Compound & System & Functional & Remark & O 1s chemical shift in binding energy, referenced to the average of all O sites in the defect-free film [eV] \\
\hline
am-InGaZnO4 & O atom (of a hydroxyl; neighbours Ga at 1.98 Å (which has 5 O), In at 2.14 Å (6 O); H at 0.988 Å; 0.99 Å from the defect) at interstitial H (charge -1; as a hydroxyl; nearest metals Ga at 2.5 Å, In at 2.6 Å, Zn at 2.8 Å, Zn at 2.9 Å and In at 3.1 Å) & HSE06 ΔSCF on r2SCAN geometries & a learned potential made the glass; it may ionize in a larger cell; metals trap two of the electrons, and in HSE06 such forms are almost never as stable as charge +1; without the cell's charged background, about 0.2 eV higher per unit of positive charge & 0.74 \\